Simulation summary

## CH₃NC(CH₃)N on CsCl-type RuSi(110) terminated by both Ru and Si
rev-vdW-DF2 results
sum of net atomic Bader charges over the adsorbate: -1.03 e
work-function difference between the surface with and without the adsorbate, one adsorbate per 0.97 nm²: -1.30 eV
highest harmonic vibrational frequency of the adsorbate: 3054 cm^-1

## gas-phase dissociative ionization e⁻ + W(CO)4(SMe2) → W(CO)4⁺ + Me2S + 2 e⁻
B2GP-PLYP-D3(BJ)//ωB97X-D3(BJ) results
remark: not checked against measurements
thermochemical reaction threshold ΔE(0 K): 10.23 eV

## gas-phase dissociative ionization e⁻ + ZnMe(NC4H8) → Zn(NC4H8) + CH3⁺ + 2 e⁻, ligand: pyrrolidino
B2GP-PLYP-D3(BJ)//ωB97X-D3(BJ) results
remark: not checked against measurements
thermochemical reaction threshold ΔE(0 K): 12.93 eV

## Ti(OiPr)4 adsorbed on bare anatase TiO2(101), coverage 0.52 per nm², intact
r2SCAN+rVV10 results
remark: at best metastable, as a reacted form is lower in r2SCAN+rVV10
deformation energy of the surface: 1.03 eV
adsorbate strain energy (distortion/interaction analysis): 1.80 eV
interaction energy of the deformed adsorbate and surface: -5.47 eV
change in nonlocal dispersion energy on adsorption: -1.08 eV

## VSi2 in P6222, interstitial P
GGA-PBEsol results
remark: not checked against measurements
defect formation energy relative to the lowest-energy P site at the V-rich limit where a native defect becomes spontaneous: 5.03 eV
defect formation energy relative to the lowest-energy P site at the Si-rich limit where a native defect becomes spontaneous: 3.26 eV
formation energy above that of the most favorable P site, for chemical potentials at the middle of their allowed range: 4.14 eV

## zinc-blende GaP, copper interstitial (Cuᵢ), charge +1
HSE results
radial distance R of the 4 nearest P atoms from Cu: 2.40 Å
harmonic copper–phosphorus stretch constant for the 4 closest phosphorus atoms: 2.5 eV/Å²
radial distance R of the 6 nearest Ga atoms from Cu: 2.79 Å
harmonic copper–gallium stretch constant for the 6 closest gallium atoms: 1.1 eV/Å²

## gaseous Ti(OtBu), name: (tert-butoxo)titanium
ωB97M-V//ωB97X-D3(BJ) results
titanium 4s content of the orbital containing the added electron in the relaxed negative ion: 78 %
excess-electron orbital weight outside the occupied free-atom shells (relaxed anion): 17 %
rms radius of the anion orbital holding the extra electron after geometry relaxation: 2.7 Å

## Si(100)-(2×1):H with one H on each dimer atom, etch step F2(g) → F (on a further Si) + F (on a further Si), with the surface's Si-Si parted (the first reaction of F2 near the Si-Si dimer bond of (*O)2(*SiH)SiH; O inserted in two of its back bonds), 1.18 nm² cell
rev-vdW-DF2//r2SCAN+rVV10 results
remark: not checked against measurements
reaction energy from the separated reactants to the product: -6.68 eV

## cuprite Cu₂O, carbon dopant on a copper site (CCu), with chemical potentials relative to the elements of 0 eV for C and 0 eV for Cu
r2SCAN with HSE06 band edges results
remark: not checked against measurements
formation energy in the +1 charge state with the Fermi level at the valence band maximum: 2.67 eV

## hexagonal La2O3 in P-3m1, W on La's site
r2SCAN with HSE06 band edges results
remark: such peaks were too low in GaN
peak photon energy emitted if hole capture by the +2 charge state is radiative: 2.16 eV

## Ti/h-BN (one Ti atom, pristine unsupported monolayer)
HSE06+rVV10 on r2SCAN+rVV10 geometries results
remark: the same calculation in r2SCAN+rVV10 missed its lab check
E_ads at the most favorable site, referenced to the isolated atom, positive for binding: 0.70 eV
saddle-point energy for passing through, measured from the free-atom limit: 4.40 eV

## one H2O molecule on free-standing pristine monolayer InSe
RPBE-D3(0) on r2SCAN+rVV10 geometries results
remark: r2SCAN+rVV10 missed its lab check on the few such cases measured; an electronic state is unsure
E(in-pore minimum) − E(sheet) − E(free gas): 1.07 eV

## polar o-HfO₂ co-doped with cation-site Ta (6.25%) and anion-site N (3.12%), stress-free, one quasi-random Hf30Ta2O62N2 cell, uniform polarization reversal with oxygen crossing the cation planes, through Pbcm
HSE06 on r2SCAN+rVV10 geometries results
remark: not checked against measurements
energy barrier for polarization reversal: 193.8 meV per formula unit

## Ru in P63/mmc, Cd on Ru's site at the top of the slip by 1/3[-12-10] on (10-10)
PBEsol on r2SCAN geometries results
remark: not checked against measurements; the reference site may not be converged
segregation energy at the site closest to the fault plane (negative = bound): -0.715 eV

## the aqueous cleavage of the Ga-As bond of Ga(OH)2(H2O)-AsH2 (a cluster model of GaAs) by H3PO4, 6 further explicit waters, etchant at 1 mol/L, a path on which the metal first binds the new group
ωB97M-V/SMD//B3LYP-D4 results
remark: this method missed its lab check; the metal has fewer neighbors than in many solids, so may react far more easily than its film; the metal may hold too few waters; ωB97M-V's barriers on metals are below measured ones
Gibbs free energy barrier at 25 °C (largest rise from the reactants or any preceding minimum): 81.2 kJ mol⁻¹
per-bond log10 TST rate (rate in s⁻¹) for 1 M etchant at T = 25 °C: -1.4

## CH₃CH₂C adsorbed on the (010) surface of ScSi with mixed Sc/Si termination (lattice parameters c < a < b)
RPBE//rev-vdW-DF2 results
remark: the same calculation in rev-vdW-DF2 missed its lab check; the program warned about an electronic state
energy of formation from CH₄(g) and H₂(g): 3.54 eV